First-principles data

With RPBE//r2SCAN+rVV10, we obtain for the etch step (*O)2Si(OH)2 + H2O(g) → (*O)Si(OH)3 + *OH (H2O breaking the Si-O back bond) on amorphous SiO₂ (4.1 OH/nm²) (at one SiO₄ unit with initial-state Si–O distances of 1.60, 1.63, 1.64 and 1.64 Å, lateral cell area 1.45 nm²) (remark: r2SCAN+rVV10 missed its lab check on barriers; a higher saddle may lie on the way; one patch of a glass that a learned potential made; one site of one small amorphous model; the surface is metastable, as it has a lower form) an activation energy of the reverse reaction of 0.93 eV.
Calculations on the etch step (*Ge)2(*GeCl)SiCl + Cl(g) → (*Ge)(*GeCl)SiCl2 + *Ge• (Cl• breaking the Si-Ge back bond, from the Si side) on Si0.5Ge0.5(100)-(2×1), with one Cl on each dimer atom (at a site where one Si atom starts bonded to Cl at 2.04, Ge at 2.38, Ge at 2.39, Ge at 2.46 Å, 1.22 nm² cell) with r2SCAN+rVV10 (remark: this method missed its lab check on barriers; a structure isn't fully relaxed; its electronic state is in doubt; one random arrangement of the alloy; semilocal DFT tends to lower or remove radicals' barriers; the saddle may be that of another motion) yield an activation energy of the reverse reaction of 1.38 eV.